First-principles data

According to AMSET without the carriers' screening of phonons (r2SCAN's bands fitted to HSE06's, with spin-orbit coupling), MgBeSn2P4 (I-4) has a relative contribution of polar optical phonons to hole scattering in the pure crystal at 600 K of 89 %, a thermoelectric power factor (PF) anisotropy ratio, best/worst axis, with hole doping optimized for the best axis (AMSET, T = 600 K) of 1.0, a (S²σ)_max for hole doping along the highest-PF axis (AMSET, T = 600 K) of 38.3 μW/(cm K²), a σ (p = 10¹⁹ cm⁻³, 600 K, AMSET) of 58 S/cm and an AMSET-calculated mobility at 600 K for a hole concentration of 10¹⁹ cm⁻³ of 36 cm²/(V s).
According to AMSET without the carriers' screening of phonons (r2SCAN's bands fitted to HSE06's, with spin-orbit coupling), CuPt-ordered InGaP2 has a relative contribution of polar optical phonons to hole scattering in the pure crystal at 600 K of 89 %, a thermoelectric power factor (PF) anisotropy ratio, best/worst axis, with hole doping optimized for the best axis (AMSET, T = 600 K) of 1.5, a (S²σ)_max for hole doping along the highest-PF axis (AMSET, T = 600 K) of 32.1 μW/(cm K²), a σ (p = 10¹⁹ cm⁻³, 600 K, AMSET) of 76 S/cm and an AMSET-calculated mobility at 600 K for a hole concentration of 10¹⁹ cm⁻³ of 47 cm²/(V s).
At the AMSET without the carriers' screening of phonons (r2SCAN's bands fitted to HSE06's, with spin-orbit coupling) level, ZnInAsS (R3m) shows a relative contribution of polar optical phonons to hole scattering in the pure crystal at 600 K of 92 %, a thermoelectric power factor (PF) anisotropy ratio, best/worst axis, with hole doping optimized for the best axis (AMSET, T = 600 K) of 26.9, a (S²σ)_max for hole doping along the highest-PF axis (AMSET, T = 600 K) of 14.4 μW/(cm K²), a σ (p = 10¹⁹ cm⁻³, 600 K, AMSET) of 51 S/cm and an AMSET-calculated mobility at 600 K for a hole concentration of 10¹⁹ cm⁻³ of 32 cm²/(V s).
According to AMSET without the carriers' screening of phonons (r2SCAN's bands fitted to HSE06's, with spin-orbit coupling), Cd4Te2SeS (I-42m) has a relative contribution of polar optical phonons to hole scattering in the pure crystal at 600 K of 95 %, a thermoelectric power factor (PF) anisotropy ratio, best/worst axis, with hole doping optimized for the best axis (AMSET, T = 600 K) of 1.4, a (S²σ)_max for hole doping along the highest-PF axis (AMSET, T = 600 K) of 8.5 μW/(cm K²), a σ (p = 10¹⁹ cm⁻³, 600 K, AMSET) of 26 S/cm and an AMSET-calculated mobility at 600 K for a hole concentration of 10¹⁹ cm⁻³ of 17 cm²/(V s).
According to AMSET without the carriers' screening of phonons (r2SCAN's bands fitted to HSE06's, with spin-orbit coupling), wurtzite-stannite Cu2MgSiSe4 has a relative contribution of polar optical phonons to hole scattering in the pure crystal at 600 K of 96 %, a thermoelectric power factor (PF) anisotropy ratio, best/worst axis, with hole doping optimized for the best axis (AMSET, T = 600 K) of 4.3, a (S²σ)_max for hole doping along the highest-PF axis (AMSET, T = 600 K) of 16.5 μW/(cm K²), a σ (p = 10¹⁹ cm⁻³, 600 K, AMSET) of 18 S/cm and an AMSET-calculated mobility at 600 K for a hole concentration of 10¹⁹ cm⁻³ of 11 cm²/(V s).
At the AMSET without the carriers' screening of phonons (r2SCAN's bands fitted to HSE06's, with spin-orbit coupling) level, LiCd2InTe4 (I-42m) shows a relative contribution of polar optical phonons to hole scattering in the pure crystal at 600 K of 93 %, a thermoelectric power factor (PF) anisotropy ratio, best/worst axis, with hole doping optimized for the best axis (AMSET, T = 600 K) of 1.1, a (S²σ)_max for hole doping along the highest-PF axis (AMSET, T = 600 K) of 10.9 μW/(cm K²), a σ (p = 10¹⁹ cm⁻³, 600 K, AMSET) of 29 S/cm and an AMSET-calculated mobility at 600 K for a hole concentration of 10¹⁹ cm⁻³ of 18 cm²/(V s).
At the AMSET without the carriers' screening of phonons (r2SCAN's bands fitted to HSE06's, with spin-orbit coupling) level, wurtz-kesterite Ag2ZnSiS4 shows a relative contribution of polar optical phonons to hole scattering in the pure crystal at 600 K of 93 %, a thermoelectric power factor (PF) anisotropy ratio, best/worst axis, with hole doping optimized for the best axis (AMSET, T = 600 K) of 1.2, a (S²σ)_max for hole doping along the highest-PF axis (AMSET, T = 600 K) of 4.4 μW/(cm K²), a σ (p = 10¹⁹ cm⁻³, 600 K, AMSET) of 4 S/cm and an AMSET-calculated mobility at 600 K for a hole concentration of 10¹⁹ cm⁻³ of 2 cm²/(V s).
At the AMSET without the carriers' screening of phonons (r2SCAN's bands fitted to HSE06's, with spin-orbit coupling) level, Sn2SeS (P2_1/m) (temperature: 600, bands: hse06, carriers: holes, doping: 19) shows a relative contribution of polar optical phonons to hole scattering in the pure crystal at 600 K of 90 %, a hole POP scattering rate at 600 K (undoped crystal) of 93.9 per ps and a Seebeck coefficient calculated with AMSET at 600 K and a hole concentration of 10¹⁹ cm⁻³ of 288 μV K⁻¹.
According to AMSET without the carriers' screening of phonons (r2SCAN's bands fitted to HSE06's, without spin-orbit coupling), Ge2TeS2 (Cc) (temperature: 600, bands: hse06, carriers: holes, doping: 19) has a relative contribution of polar optical phonons to hole scattering in the pure crystal at 600 K of 83 %, a hole POP scattering rate at 600 K (undoped crystal) of 240.5 per ps and a Seebeck coefficient calculated with AMSET at 600 K and a hole concentration of 10¹⁹ cm⁻³ of 452 μV K⁻¹.
At the AMSET without the carriers' screening of phonons (r2SCAN's bands fitted to HSE06's, with spin-orbit coupling) level, MgZnSi2As4 (I-4) shows a relative contribution of polar optical phonons to hole scattering in the pure crystal at 600 K of 92 %, a thermoelectric power factor (PF) anisotropy ratio, best/worst axis, with hole doping optimized for the best axis (AMSET, T = 600 K) of 1.1, a (S²σ)_max for hole doping along the highest-PF axis (AMSET, T = 600 K) of 27.3 μW/(cm K²), a σ (p = 10¹⁹ cm⁻³, 600 K, AMSET) of 81 S/cm and an AMSET-calculated mobility at 600 K for a hole concentration of 10¹⁹ cm⁻³ of 50 cm²/(V s).
According to AMSET without the carriers' screening of phonons (r2SCAN's bands fitted to HSE06's, with spin-orbit coupling), ZnInAsSe (R3m) has a relative contribution of polar optical phonons to hole scattering in the pure crystal at 600 K of 92 %, a thermoelectric power factor (PF) anisotropy ratio, best/worst axis, with hole doping optimized for the best axis (AMSET, T = 600 K) of 7.3, a (S²σ)_max for hole doping along the highest-PF axis (AMSET, T = 600 K) of 16.0 μW/(cm K²), a σ (p = 10¹⁹ cm⁻³, 600 K, AMSET) of 59 S/cm and an AMSET-calculated mobility at 600 K for a hole concentration of 10¹⁹ cm⁻³ of 37 cm²/(V s).
At the AMSET without the carriers' screening of phonons (r2SCAN's bands fitted to HSE06's, with spin-orbit coupling) level, CuAlTe2 (I-42d) shows a relative contribution of polar optical phonons to hole scattering in the pure crystal at 600 K of 93 %, a thermoelectric power factor (PF) anisotropy ratio, best/worst axis, with hole doping optimized for the best axis (AMSET, T = 600 K) of 1.1, a (S²σ)_max for hole doping along the highest-PF axis (AMSET, T = 600 K) of 25.0 μW/(cm K²), a σ (p = 10¹⁹ cm⁻³, 600 K, AMSET) of 78 S/cm and an AMSET-calculated mobility at 600 K for a hole concentration of 10¹⁹ cm⁻³ of 49 cm²/(V s).
At the AMSET without the carriers' screening of phonons (r2SCAN's bands fitted to HSE06's, with spin-orbit coupling) level, MgSn2O3 (Pnma) shows a relative contribution of polar optical phonons to hole scattering in the pure crystal at 600 K of 98 %, a thermoelectric power factor (PF) anisotropy ratio, best/worst axis, with hole doping optimized for the best axis (AMSET, T = 600 K) of 3.1, a (S²σ)_max for hole doping along the highest-PF axis (AMSET, T = 600 K) of 6.3 μW/(cm K²), a σ (p = 10¹⁹ cm⁻³, 600 K, AMSET) of 16 S/cm and an AMSET-calculated mobility at 600 K for a hole concentration of 10¹⁹ cm⁻³ of 10 cm²/(V s).
According to AMSET without the carriers' screening of phonons (r2SCAN's bands fitted to HSE06's, with spin-orbit coupling), Mg2ZnTe3 (Cc) has a relative contribution of polar optical phonons to hole scattering in the pure crystal at 600 K of 93 %, a thermoelectric power factor (PF) anisotropy ratio, best/worst axis, with hole doping optimized for the best axis (AMSET, T = 600 K) of 1.0, a (S²σ)_max for hole doping along the highest-PF axis (AMSET, T = 600 K) of 10.0 μW/(cm K²), a σ (p = 10¹⁹ cm⁻³, 600 K, AMSET) of 19 S/cm and an AMSET-calculated mobility at 600 K for a hole concentration of 10¹⁹ cm⁻³ of 12 cm²/(V s).
At the AMSET without the carriers' screening of phonons (r2SCAN's bands fitted to HSE06's, with spin-orbit coupling) level, Zn4Se3S (R3m) shows a relative contribution of polar optical phonons to hole scattering in the pure crystal at 600 K of 96 %, a thermoelectric power factor (PF) anisotropy ratio, best/worst axis, with hole doping optimized for the best axis (AMSET, T = 600 K) of 2.8, a (S²σ)_max for hole doping along the highest-PF axis (AMSET, T = 600 K) of 7.5 μW/(cm K²), a σ (p = 10¹⁹ cm⁻³, 600 K, AMSET) of 19 S/cm and an AMSET-calculated mobility at 600 K for a hole concentration of 10¹⁹ cm⁻³ of 12 cm²/(V s).
At the AMSET without the carriers' screening of phonons (r2SCAN's bands fitted to HSE06's, with spin-orbit coupling) level, NbSe2Br2 (P-1) shows a relative contribution of polar optical phonons to hole scattering in the pure crystal at 600 K of 92 %, a thermoelectric power factor (PF) anisotropy ratio, best/worst axis, with hole doping optimized for the best axis (AMSET, T = 600 K) of 8.0, a (S²σ)_max for hole doping along the highest-PF axis (AMSET, T = 600 K) of 7.1 μW/(cm K²), a σ (p = 10¹⁹ cm⁻³, 600 K, AMSET) of 4 S/cm and an AMSET-calculated mobility at 600 K for a hole concentration of 10¹⁹ cm⁻³ of 3 cm²/(V s).
According to AMSET without the carriers' screening of phonons (r2SCAN's bands fitted to HSE06's, with spin-orbit coupling), Ag2InGaO4 (P-3m1) has a relative contribution of polar optical phonons to hole scattering in the pure crystal at 600 K of 75 %, a thermoelectric power factor (PF) anisotropy ratio, best/worst axis, with hole doping optimized for the best axis (AMSET, T = 600 K) of 2.0, a (S²σ)_max for hole doping along the highest-PF axis (AMSET, T = 600 K) of 20.4 μW/(cm K²), a σ (p = 10¹⁹ cm⁻³, 600 K, AMSET) of 4 S/cm and an AMSET-calculated mobility at 600 K for a hole concentration of 10¹⁹ cm⁻³ of 3 cm²/(V s).
At the AMSET without the carriers' screening of phonons (r2SCAN's bands fitted to HSE06's, with spin-orbit coupling) level, Ag2Ga2TeSe3 (C2) shows a relative contribution of polar optical phonons to hole scattering in the pure crystal at 600 K of 94 %, a thermoelectric power factor (PF) anisotropy ratio, best/worst axis, with hole doping optimized for the best axis (AMSET, T = 600 K) of 1.1, a (S²σ)_max for hole doping along the highest-PF axis (AMSET, T = 600 K) of 9.1 μW/(cm K²), a σ (p = 10¹⁹ cm⁻³, 600 K, AMSET) of 28 S/cm and an AMSET-calculated mobility at 600 K for a hole concentration of 10¹⁹ cm⁻³ of 17 cm²/(V s).
According to AMSET without the carriers' screening of phonons (r2SCAN's bands fitted to HSE06's, with spin-orbit coupling), Ga4GeSb2Se (I-42m) has a relative contribution of polar optical phonons to hole scattering in the pure crystal at 600 K of 86 %, a thermoelectric power factor (PF) anisotropy ratio, best/worst axis, with hole doping optimized for the best axis (AMSET, T = 600 K) of 1.0, a (S²σ)_max for hole doping along the highest-PF axis (AMSET, T = 600 K) of 34.3 μW/(cm K²), a σ (p = 10¹⁹ cm⁻³, 600 K, AMSET) of 152 S/cm and an AMSET-calculated mobility at 600 K for a hole concentration of 10¹⁹ cm⁻³ of 95 cm²/(V s).
At the AMSET without the carriers' screening of phonons (r2SCAN's bands fitted to HSE06's, with spin-orbit coupling) level, RhSbTe (P213) shows a relative contribution of polar optical phonons to hole scattering in the pure crystal at 600 K of 83 %, a thermoelectric power factor (PF) anisotropy ratio, best/worst axis, with hole doping optimized for the best axis (AMSET, T = 600 K) of 1.0, a (S²σ)_max for hole doping along the highest-PF axis (AMSET, T = 600 K) of 129.4 μW/(cm K²), a σ (p = 10¹⁹ cm⁻³, 600 K, AMSET) of 259 S/cm and an AMSET-calculated mobility at 600 K for a hole concentration of 10¹⁹ cm⁻³ of 162 cm²/(V s).
According to AMSET without the carriers' screening of phonons (r2SCAN's bands fitted to HSE06's, with spin-orbit coupling), chalcopyrite CdSiAs2 has a relative contribution of polar optical phonons to hole scattering in the pure crystal at 600 K of 94 %, a thermoelectric power factor (PF) anisotropy ratio, best/worst axis, with hole doping optimized for the best axis (AMSET, T = 600 K) of 1.0, a (S²σ)_max for hole doping along the highest-PF axis (AMSET, T = 600 K) of 27.1 μW/(cm K²), a σ (p = 10¹⁹ cm⁻³, 600 K, AMSET) of 100 S/cm and an AMSET-calculated mobility at 600 K for a hole concentration of 10¹⁹ cm⁻³ of 62 cm²/(V s).
According to AMSET without the carriers' screening of phonons (r2SCAN's bands fitted to HSE06's, with spin-orbit coupling), BaAg4Se3 (Cmcm) has a relative contribution of polar optical phonons to hole scattering in the pure crystal at 600 K of 99 %, a thermoelectric power factor (PF) anisotropy ratio, best/worst axis, with hole doping optimized for the best axis (AMSET, T = 600 K) of 7.9, a (S²σ)_max for hole doping along the highest-PF axis (AMSET, T = 600 K) of 8.4 μW/(cm K²), a σ (p = 10¹⁹ cm⁻³, 600 K, AMSET) of 25 S/cm and an AMSET-calculated mobility at 600 K for a hole concentration of 10¹⁹ cm⁻³ of 16 cm²/(V s).
According to AMSET without the carriers' screening of phonons (r2SCAN's bands fitted to HSE06's, without spin-orbit coupling), PtSnSe (P213) (temperature: 600, bands: hse06, carriers: holes, doping: 19) has a relative contribution of polar optical phonons to hole scattering in the pure crystal at 600 K of 87 %, a hole POP scattering rate at 600 K (undoped crystal) of 31.7 per ps, a σ (p = 10¹⁹ cm⁻³, 600 K, AMSET) of 210 S/cm and a Seebeck coefficient calculated with AMSET at 600 K and a hole concentration of 10¹⁹ cm⁻³ of 449 μV K⁻¹.
According to AMSET without the carriers' screening of phonons (r2SCAN's bands fitted to HSE06's, with spin-orbit coupling), HgZnS2 (R3m) has a relative contribution of polar optical phonons to hole scattering in the pure crystal at 600 K of 93 %, a thermoelectric power factor (PF) anisotropy ratio, best/worst axis, with hole doping optimized for the best axis (AMSET, T = 600 K) of 4.0, a (S²σ)_max for hole doping along the highest-PF axis (AMSET, T = 600 K) of 11.5 μW/(cm K²), a σ (p = 10¹⁹ cm⁻³, 600 K, AMSET) of 11 S/cm and an AMSET-calculated mobility at 600 K for a hole concentration of 10¹⁹ cm⁻³ of 7 cm²/(V s).